Calculated properties

With HSE06 on r²SCAN geometries, we obtain for an O atom (bonded to 2 In and 2 Ga; 3.79 Å from the defect) at interstitial H (charge -1; as a hydroxyl; nearest metals Ga at 2.4 Å, Zn at 2.7 Å, In at 2.7 Å, Ga at 2.9 Å and Ga at 3.0 Å) in glassy InGaZnO₄ (remark: such values missed their lab check; a learned potential made the glass; metals trap two of the electrons, and in HSE06 such forms are almost never as stable as charge +1; includes a lasting rearrangement of the glass) a quadrupole coupling C_Q of ¹⁷O of 2.97 MHz.